InMnAu2 (Fm-3m): calculated and measured properties

### Lattice constant a
| source | value | notes |
|---|---|---|
| PBEsol | 6.516 Å | calculated |
| expt. | 6.644 Å | L21, 298 K |